{"formula": "ZnHf2O5", "sg": "Cmc21", "xc": "r2SCAN", "atomic volume [Å^3/atom]": 11.5}